Computed values

* amorphous HfO2 film surface with an areal OH density of 6.7/nm², tetrakis(tert-butoxo)hafnium adsorbed on a full inhibitor layer of ethanol (bound by EtOH + OH* → C2H5O* + H2O; 5.9 per nm²), less one molecule per cell,, supercell area of 1.19 nm²: HSE06-D3(BJ)//r2SCAN+rVV10 (remark: not checked against measurements; crowded by its periodic images; one patch of a glass that a learned potential made) E_ads of the molecule (negative = bound) -1.17 eV